First-principles data

beta-Si3N4 (space group P63/m), Au on Si's site, charge +1, spin 1, about C1 symmetry, nucleus: N with 3 Si at 1.76 to 1.77 Å, 2.5 Å from the atom with the most spin; r2SCAN on HSE06 geometries (remark: in a test radical the isotropic part was over 25% off the all-electron value); isotropic ¹⁴N hyperfine coupling a: 8.51 MHz; axial ¹⁴N hyperfine coupling b (A∥ = a + 2b): 5.58 MHz